Calculated properties

| crystal | space group | system | method | remark | substitutional energy [eV] |
|---|---|---|---|---|---|
| tetragonal Hf2NbPd9 | P4/mmm, no. 123 | Hf-site Zr (Zr_{Hf}), site fraction 1/4 | OFR2 | doubtful: it includes the strain energy of another functional's geometry | 0.23 |
| tetragonal TaCo3 | I4/mmm, no. 139 | Ta-site Nb (Nb_{Ta}), site fraction 1/8 | DFT-r2SCAN | - | 0.23 |